When a neutral P vacancy in InAlPSb (R3m) (28-atom cell) is calculated with HSE06 (remark: doubtful), the total magnetization of the cell is 1 μ_B.